DFT results

Task: estimate the LAK on r²SCAN geometries result for a Zn atom (bonded to 4 O; 3.67 Å from the defect) at an O vacancy holding one H (charge +1; as H on metal; the missing O was bonded to 3 In; nearest metals In at 2.1 Å, In at 2.2 Å, In at 2.6 Å, Zn at 3.3 Å and Zn at 3.5 Å) in amorphous In-Ga-Zn oxide (In:Ga:Zn = 3:1:2) (remark: such values missed their lab check; a learned potential made the glass).
Answer: ⁶⁷Zn C_Q -21.3 MHz

Task: estimate the ωB97M-V//ωB97X-D3(BJ) result for gaseous NiCp⁺ (cation of: (cyclopentadienyl)nickel).
Answer: spin degeneracy of the electronic ground state 3

Q: What does r²SCAN+rVV10 give for a slab model of the monoclinic ZrO2 (111) surface (P21/c, free-standing, 8 cation layers) (with 4 H2O taken up on each face per 49 Å² cell) (remark: not checked against measurements)?
A: The relative energy (references: bulk monoclinic P21/c and free H2O, 0 K) is -31.6 meV per cation.

Q: What does DD-RSH-CAM give for an interstitial C atom (C_i) in HfO2 (Pca21) (remark: a lower state may be missing; a charge may not be stable; this method missed its lab check)?
A: The trap level Et − Ev (1−/2−) is 4.56 eV and the trap depth Ec − Et (1−/2−) is 2.54 eV.

Q: What does ωB97M(2)//PBE0-D3(BJ) give for the gas-phase reaction SbEt2 → SbEt + Et?
A: The reaction enthalpy for bond cleavage at 298 K is 214.7 kJ/mol.

Task: estimate the PBEsol on HSE06 geometries result for Ge substituting for N (Ge_N) in β-Si3N4 (charge 0, spin 1/2, on the N site with 3 Si at a mean 1.73 Å, about C3h symmetry, nucleus: Ge with 3 Si at 2.14 Å, part of the defect and with the most spin) (remark: this charge is never the stable one).
Answer: ⁷³Ge NQCC (eQV_zz/h) -109 MHz and N↑ − N↓ in the atom's Voronoi cell 0.487 electrons

Q: What does HSE06 ΔSCF on r²SCAN+rVV10 geometries give for a Cl atom (in Cl3Si; bonded to Si; one of 2 alike) of reacted SiCl4 (split into Cl3Si (on O and Zn) and Cl (on Ga)) on bare amorphous InGaZnO4 (coverage 0.86 per nm²) (remark: not checked against measurements; one small patch, and a learned potential made the glass; other products may be lower)?
A: The Cl 2p3/2 core-electron binding energy shift (ΔCEBE) relative to Cl bound to Si in an isolated SiCl4 molecule is -0.80 eV.

Q: What does CCSD(T)//PBE0-D3(BJ) give for the gas-phase reaction PH2(iPr) → PH3 + propene (remark: not checked against measurements)?
A: The one-step enthalpic barrier at 298 K is 280.1 kJ/mol.

Task: estimate the r²SCAN+rVV10 on rescaled r²SCAN geometries result for hydrogen trapped by the molybdenum vacancy in Mo3Si (Pm-3n) (H next to 3 Mo and 1 Si, including the vacancy's formation, H taken from H2 gas, removed Mo referred to the pure element) (remark: not checked against measurements).
Answer: dissolution energy neglecting zero-point vibrations 2.30 eV and solution energy including r2SCAN zero-point energy 2.37 eV

Q: What does scalar-relativistic MP2 give for an isolated pair of neutral Ne and Kr atoms (lowest electronic state found, spin-unrestricted) (remark: unlike r2SCAN's)?
A: The net number of unpaired electrons at 0.3 Å is 0.00.

Task: estimate the CCSD(T)//ωB97X-D3(BJ) result for dissociative electron attachment to gas-phase BH(OH)2 forming OH⁻ and BH(OH) (remark: not checked against measurements).
Answer: Eth (thermochemical, 0 K) 4.58 eV

Task: estimate the DFT-r2SCAN result for B2 RhAl (r2SCAN structure).
Answer: average Fermi velocity 8.76 ×10⁵ m/s

Task: estimate the transition-state theory on optB88-vdW//r²SCAN+rVV10 result for (benzene)(1,3-cyclohexadiene)ruthenium adsorbed on a full inhibitor layer of bis(dimethylamino)dimethylsilane (bound by SiMe2(NMe2)2 + H* → SiC4H12N* + C2H7N; 0.7 per nm²) on methylated a-SiO2 representing SiOCH, with surface densities of 2.8 nm⁻² for Si-CH3 and 1.4 nm⁻² for OH (1.45 nm² cell) (remark: not checked against measurements; one patch of a glass that a learned potential made; the slab may have a lower form; with estimated vibrations).
Answer: Arrhenius parameter Ea of molecular desorption at 250 °C 0.78 eV, log10(k_des/s⁻¹) for molecular desorption at 150 °C 8.6, log10(k_des/s⁻¹) for molecular desorption at 250 °C 10.4 and log10(k_des/s⁻¹) for molecular desorption at 350 °C 11.6

Q: What does RPBE on r²SCAN geometries give for Cu_W in a-Ru46W28N26 (mean over sites) (remark: not checked against measurements; a learned potential made the glass; only 2 sites gave a value; sites were chosen for an easy hop of the host's atom)?
A: The solute–vacancy binding energy for an adjacent W vacancy (positive = attraction) is -0.18 eV.

Task: estimate the RPBE ΔSCF on r²SCAN+rVV10 geometries result for a C atom (bonded to 3 H and C; one of 2 alike) of gaseous acetone (isolated molecule).
Answer: C 1s binding energy (referenced to the vacuum level, calibrated to one measured line) 291.06 eV and C 1s core-level shift with respect to C bound to 4 H atoms in gaseous CH4 0.22 eV

Task: estimate the DFT-r2SCAN result for an O atom (bonded to 1 Ga and 3 Zn at 1.89 to 2.07 Å) in amorphous multicomponent oxide with In, Ga and Zn cations in a mole ratio of 1:1:2 (defect-free, quenched sample 1) (remark: such values missed their lab check; a learned potential made the glass).
Answer: ¹⁷O C_Q -3.09 MHz and asymmetry ηQ of the quadrupole coupling tensor 0.42

Task: estimate the HSE06 ΔSCF on r²SCAN+rVV10 geometries result for a Cl atom (in ClF, which has no bond to the surface; bonded to F) of reacted ClF3 (split into ClF (with no bond to the surface) and 2 × F (on Si)) on Si(111), with one H on each top Si atom (coverage 0.87 per nm²) (remark: other products may be lower; less sure, as electrons probably drifted into a level that the hole pulls down; a charge-transfer final state, so the main line may lie higher).
Answer: Cl 2p3/2 binding energy (referenced to the vacuum level of the adsorbate-free surface, calibrated to one measured line) 204.80 eV

Q: What does r²SCAN+rVV10//rev-vdW-DF2 give for NHN(ads) on Cu(111) (remark: the same calculation in rev-vdW-DF2 missed its lab check)?
A: The formation energy ΔEf with respect to gaseous NH3 and H2 is 3.02 eV.

Q: What does binary-encounter-Bethe (BEB) theory on Hartree-Fock orbitals with an ωB97M-V threshold give for gaseous Co(EtCp)H (name: (ethylcyclopentadienyl)hydridocobalt) (remark: not checked against measurements; its ionization threshold is unsure; Hartree-Fock's electronic state may differ from DFT's)?
A: The maximum total ionisation cross section by electron impact is 18.6 Å² and the electron energy E_max at peak ionization cross section is 78 eV.

Q: What does r²SCAN+rVV10//rev-vdW-DF2 give for the reaction 10/3 IrAl(s) + Ir(Me-amd)(CO)2(g) → 2/3 Al2O3(s) + 2 AlN(s) + 13/3 Ir(s) + 15/4 C(s) + 9/4 CH4(g) (Me-amd: N,N'-dimethylacetamidinate) (remark: this method missed its lab check, putting depositions too far uphill)?
A: The ZPE-uncorrected reaction energy (electronic energies only) is -10.18 eV, the reaction free energy ΔG(T = 200 °C, pi = 1 bar for each gas) is -10.16 eV, the reaction free energy ΔG(T = 300 °C, pi = 1 bar for each gas) is -10.12 eV and the reaction free energy ΔG(T = 400 °C, pi = 1 bar for each gas) is -10.07 eV.

Q: What does rev-vdW-DF2 on r²SCAN+rVV10 geometries give for the reaction Si-O + H2 → Si-H + H-O of one molecule with one Si-O bond in organosilicate glass (SiCOH) with CH2 as a quarter of its bridges (modelled as Si32C16O48H32) (at one 1.63 Å bond picked as typical, with the attacked Si bonded to 4 O, and the leaving O to 2 Si at an angle of 144° to the bond) (remark: not checked against measurements; the glass is a bond-switching model)?
A: The reactant complex energy with respect to the isolated molecule and the empty glass is -0.12 eV.

Task: estimate the transition-state theory with Eckart tunneling on PW6B95-D3(BJ)//ωB97X-D3(BJ) result for the gas-phase abstraction Ru(acac)2(CO)2 + H → Ru(CH3C(O)CHC(CH2)O)(acac)(CO)2 + H2 (acac: acetylacetonate) (remark: not checked against measurements).
Answer: log10 k at 100 °C (high-pressure limit, k in cm³ molecule⁻¹ s⁻¹) -13.4, log10 k at 200 °C (high-pressure limit, k in cm³ molecule⁻¹ s⁻¹) -12.9, log10 k at 300 °C (high-pressure limit, k in cm³ molecule⁻¹ s⁻¹) -12.5 and log10 k at 400 °C (high-pressure limit, k in cm³ molecule⁻¹ s⁻¹) -12.2

Q: What does transition-state theory on r²SCAN+rVV10 give for one He atom in a-Al3O3N (at one cell's bottleneck, in a ring of 5 Al, 1 N and 4 O atoms, centred 1.67 Å from the nearest atom of the undisturbed glass, closest contact He to O 1.93 Å) (remark: not checked against measurements; a learned potential made the glass; uncertain by an order of magnitude or more; a real film may be far more permeable)?
A: The common logarithm of that cell's permeation coefficient in mol/(m s Pa) for a dilute gas at 25 °C is -47.0, the common logarithm of that cell's permeation coefficient in mol/(m s Pa) for a dilute gas at 200 °C is -34.6 and the common logarithm of that cell's permeation coefficient in mol/(m s Pa) for a dilute gas at 400 °C is -28.4.

Q: What does transition-state theory on rev-vdW-DF2//r²SCAN+rVV10 (no better than guessing on published processes) give for the initial uptake of (cyclopentadienyl)tris(dimethylamido)hafnium after the inhibitor pyrrole (100 Pa; a layer with a one-molecule gap in each cell wherever it stays) on bare Cu(111) as against amorphous HfO2 with 6.7 × 10¹⁴ OH/cm² (precursor at 10 Pa) (remark: this method missed its lab check on sticking probabilities; first steps on ideal surfaces, not a film's selectivity; one patch of a glass that a learned potential made; this approach missed its lab check on selectivity; uptake on Cu(111) is rough; uptake on HfO2 is rough)?
A: The lg of the substrate-to-substrate uptake rate ratio, Cu(111) divided by HfO2, T = 150 °C is -1.6.